Relaxed structures from a DFT study of these cases:
- Pt on Si's site with added H near the interface of Si3N4 on Si(001)
- Pt on Si's site near the interface of Si3N4 on Si(001)

They can include metastable forms and reference structures, such as a clean host or a free molecule. Learned potentials proposed many of the starting structures, and made any amorphous part.

A periodic cell (H19N72PtSi162, charge -2, net moment 1 μB), relaxed in HSE06:
254
Lattice="11.5491 0 0 0 11.5491 0 0.5542 0.4135 28.1478" pbc="T T T"
N 6.867 3.529 0.035
Si 6.558 8.941 0.028
N 11.409 5.005 0.107
N 6.549 10.627 0.119
H 0.103 5.971 0.28
N 4.044 3.935 0.466
N 4.153 0.219 0.57
Si 9.706 0.449 0.804
Si 9.924 4.544 0.983
Si 9.717 8.47 0.96
Si 2.488 3.459 1.146
Si 5.643 3.794 1.215
Si 2.546 11.518 1.235
Si 2.818 7.719 1.342
Si 5.638 11.404 1.409
Si 5.211 7.826 1.547
Si 9.959 2.357 2.225
Si 2.127 5.654 2.345
Si 9.771 6.383 2.369
Si 5.882 5.799 2.507
Si 9.629 10.198 2.482
Si 5.985 1.908 2.577
Si 2.166 9.637 2.579
Si 2.265 1.802 2.705
Si 5.708 9.671 2.926
Si 8.027 2.15 3.73
Si 0.183 6.044 3.699
Si 0.196 2.139 3.793
Si 7.87 6.038 3.764
Si 0.099 9.875 3.767
Si 3.964 5.761 3.887
Si 7.817 9.841 3.947
Si 4.141 1.921 4.062
Si 3.837 9.729 4.225
Si 0.174 4.101 5.115
Si 7.92 4.071 5.118
Si 0.163 7.914 5.137
Si 0.159 0.212 5.198
Si 7.884 0.257 5.228
Si 7.836 7.874 5.225
Si 4.04 3.92 5.307
Si 3.941 7.689 5.315
Si 3.998 0.113 5.502
Si 9.816 4.051 6.52
Si 9.79 7.842 6.526
Si 9.799 0.162 6.601
Si 2.054 4.021 6.571
Si 6.013 4.02 6.568
Si 2.015 7.832 6.614
Si 5.921 7.822 6.595
Si 2.004 0.189 6.696
Si 6.006 0.172 6.693
Si 9.797 2.137 7.911
Si 9.79 5.953 7.928
Si 9.783 9.735 7.931
Si 2.028 2.141 7.994
Si 5.967 2.134 7.988
Si 2.043 5.922 7.97
Si 5.955 5.923 7.966
Si 2.057 9.749 7.979
Si 5.96 9.734 7.974
Si 3.997 2.14 9.305
Si 7.902 2.137 9.322
Si 11.665 2.139 9.344
Si 4 5.934 9.302
Si 7.874 5.938 9.32
Si 11.683 5.934 9.328
Si 7.874 9.715 9.338
Si 11.684 9.707 9.329
Si 4.012 9.754 9.311
Si 4.01 0.162 10.598
Si 7.87 0.158 10.595
Si 11.669 11.683 10.58
Si 3.989 4.05 10.701
Si 7.853 4.054 10.72
Si 11.684 4.066 10.718
Si 4.01 7.828 10.714
Si 7.855 7.805 10.758
Si 11.727 7.804 10.764
Si 5.949 0.235 11.929
Si 2.046 11.713 11.886
Si 9.777 11.66 11.957
Si 2.068 4.048 12.068
Si 5.904 4.013 12.075
Si 9.777 4.053 12.083
Si 5.903 7.806 12.135
Si 9.789 7.771 12.121
Si 2.125 7.808 12.156
Si 2.113 2.042 13.24
Si 9.755 2.043 13.268
Si 2.091 9.864 13.33
Si 5.956 9.875 13.28
Si 5.759 2.076 13.384
Si 9.792 9.755 13.361
Si 2.16 5.875 13.609
Si 5.861 5.862 13.57
Si 9.799 5.895 13.599
Si 7.793 2.01 14.487
Si 11.709 2.017 14.508
Si 4.049 10.126 14.608
Si 7.852 9.75 14.68
Si 11.719 9.787 14.711
Pt 3.867 2.334 14.769
Si 7.802 5.826 14.924
Si 11.774 5.9 14.985
Si 4.034 5.854 15.156
H 2.426 2.657 15.416
Si 4.122 8.25 15.931
Si 7.847 11.74 15.925
Si 11.685 11.754 15.996
Si 4.05 0.425 16.119
Si 7.853 3.71 16.071
Si 11.76 3.753 16.081
Si 7.766 7.865 16.138
Si 11.857 7.974 16.235
Si 4.043 3.724 16.658
H 9.627 9.797 17.137
Si 9.712 0.679 17.252
Si 9.814 3.152 17.263
Si 9.75 8.303 17.288
Si 2.047 0.258 17.39
Si 5.894 8.55 17.449
Si 2.384 8.699 17.386
Si 6.02 11.71 17.392
Si 6.168 3.23 17.672
Si 1.867 3.329 17.76
N 6.099 10.136 18.184
N 2.119 10.256 18.258
N 1.638 1.646 18.492
N 6.306 1.553 18.481
N 2.785 7.456 18.56
H 6.36 6.655 18.744
N 5.661 7.391 18.736
N 9.826 3.993 18.874
H 11.597 7.207 18.904
H 6.864 10.091 18.864
N 6.687 4.352 18.974
N 1.345 4.54 18.973
Si 4.192 6.854 19.41
N 11.15 9.884 19.439
Si 9.951 11.152 19.367
N 4.039 5.127 19.476
Si 1.372 7.354 19.54
Si 9.845 8.71 19.602
Si 8.255 4.069 19.676
Si 11.346 4.245 19.761
Si 1.262 10.159 19.777
Si 0.794 1.367 20.03
N 8.777 10.071 20.112
N 10.685 0.857 20.22
Si 6.437 1.705 20.215
Si 5.401 4.322 20.196
Si 2.484 4.92 20.27
H 10.066 1.644 20.371
N 7.847 2.628 20.632
N 1.646 8.751 20.561
N 5.133 2.728 20.721
N 0.506 2.916 20.662
N 1.758 6.357 20.83
N 1.606 11.541 20.809
H 4.008 10.236 20.892
N 9.326 7.768 20.997
H 6.164 8.707 21.016
N 8.417 5.053 21.099
N 4.173 7.194 21.197
N 10.968 5.064 21.28
N 6.01 0.583 21.518
Si 2.594 7.74 21.529
H 6.532 5.809 21.62
Si 8.379 9.227 21.584
N 5.8 5.116 21.686
Si 9.616 6.153 21.687
N 6.65 9.245 21.731
N 3.096 4.392 21.824
N 4.008 10.412 21.896
Si 11.26 3.484 22.041
Si 8.321 3.595 21.998
Si 4.903 1.808 22.158
Si 4.295 5.716 22.204
Si 2.664 11.488 22.218
Si 5.723 10.592 22.286
N 3.189 1.586 22.367
N 9.799 2.777 22.394
H 11.606 8.708 22.431
Si 2.516 3.117 22.83
H 11.024 11.59 22.806
N 11.322 7.966 23.057
N 2.423 8.088 23.121
N 0.834 3.051 23.22
N 8.982 9.549 23.229
N 9.293 6.426 23.424
N 8.012 3.811 23.714
N 5.45 2.034 23.826
Si 9.827 8.092 23.818
N 2.104 10.854 23.803
N 10.896 11.539 23.815
N 8.234 0.95 23.876
Si 9.121 2.418 23.909
N 4.227 5.95 23.92
Si 1.12 7.438 23.938
N 6.07 10.823 24.005
N 1.373 5.798 24.114
H 4.429 7.933 24.248
Si 9.236 11.082 24.18
Si 2.672 9.266 24.309
Si 6.596 0.883 24.447
N 3.087 3.526 24.379
H 0.612 5.282 24.54
Si 8.404 5.327 24.479
Si 2.841 5.201 24.748
N 4.303 8.834 24.698
Si 12 2.752 24.838
Si 0.806 11.549 24.768
N 7.049 6.287 24.898
Si 5.497 5.636 25.019
N 10.294 2.52 25.077
Si 4.47 2.79 25.069
N 1.411 8.452 25.325
Si 5.568 9.773 25.283
N 1.301 1.49 25.536
N 10.104 8.405 25.547
N 5.236 4.136 25.793
N 11.958 4.088 25.908
N 8.809 10.833 25.856
N 9.127 4.889 26.017
N 11.89 10.727 26.143
N 6.581 1.004 26.192
Si 11.663 9.051 26.25
N 3.932 1.722 26.314
Si 10.319 3.727 26.255
N 6.988 8.832 26.281
Si 8.824 9.222 26.349
Si 6.775 7.066 26.446
N 2.822 5.334 26.494
N 4.765 10.572 26.527
N 5.199 6.511 26.571
Si 2.315 1.713 26.94
Si 5.045 0.627 27.001
H 4.044 10.033 26.983
Si 8.002 11.929 27.034
Si 4.446 5.056 27.072
Si 1.429 4.567 27.165
H 10.265 3.246 27.637
Si 8.588 5.08 27.682
N 7.794 6.579 27.696
Si 11.994 11.081 27.821
N 9.03 1.317 27.907
N 2.073 3.175 27.938
N 11.597 9.259 28.016
N 2.035 11.883 27.995
H 7.761 2.976 28.127
H 8.389 7.311 28.072
H 2.991 8.315 28.06
N 8.841 8.994 28.057
